DFT results

HSE06 hybrid DFT gives a C dangling bond (backed by three Si, a C adatom over a second-layer C) with N in place of the C near the interface of SiO2 on the polar faces of 4H-SiC (0.4 Å into the amorphous SiO₂ from interface 1, the Si face (0001) of 4H-SiC against SiO₂) (remark: one site in one model) a total spin magnetisation in charge state 0 of 0.00 μ_B, a shortest interatomic distance from the N atom to a bonded neighbour, Si, charge state 0 of 1.773 Å and an IAO atomic charge of N for the defect in charge state 0 of -1.04 e.

HSE06 hybrid DFT gives Hf on Mo's site beside a vacancy of Te in free-standing monolayer 2H-MoTe2 (remark: may be a broken-symmetry spin state; such sites, shapes and spins missed their lab check) a net magnetic moment from spin at q = -2 of 0.0 μ_B.